r2SCAN gives Fe4CoSi (P4/mmm) an average Bader volume of Fe of 10.9 Å3, an average Bader volume of Co of 11.8 Å3 and an average Bader volume of Si of 11.5 Å3.
r2SCAN+U gives As₂CrO₈Ra (C2/m) a computed smallest direct band-gap energy Eg,dir of 0.79 eV and a computed energy gap including spin-orbit interaction of 0.75 eV.
r2SCAN+rVV10 gives In2Pa2S5 (Cmce) a mean net atomic charge of In from Bader analysis of 0.71 e, a mean net atomic charge of Pa from Bader analysis of 2.13 e and a mean net atomic charge of S from Bader analysis of -1.13 e.
r2SCAN gives cadmium pyrovanadate (P-1) an energy separation between the two highest valence bands of 0.01 eV.